DFT results

At the r²SCAN on HSE06 geometries level, Si-site vanadium neighboring Si-site Be in 4H-SiC (4H polytype, charge -2, spin 1/2, on the hexagonal site of Si and the quasi-cubic site of Si, about Cs symmetry, nucleus: C with 2 Si at 1.83 Å, 1 V at 1.85 Å and 1 Be at 1.96 Å, 1.85 Å from the atom with the most spin) (remark: in a test radical the isotropic part was over 25% off the all-electron value) shows an isotropic ¹³C hyperfine coupling constant of -25.6 MHz and a dipolar ¹³C hyperfine coupling constant T (A∥ = a_iso + 2T) of -3.71 MHz.
At the PBEsol on HSE06 geometries level, Pt on C's site in C (space group Fd-3m) (charge +1, spin 1/2, about C3v symmetry, nucleus: C with 4 C at 1.49 to 1.56 Å, 4.35 Å from the atom with the most spin, mean of 3 alike) shows an isotropic ¹³C hyperfine coupling constant of 8.25 MHz, a dipolar ¹³C hyperfine coupling constant T (A∥ = a_iso + 2T) of 1.78 MHz and an atomic spin population (Voronoi partitioning) of 0.019 electrons.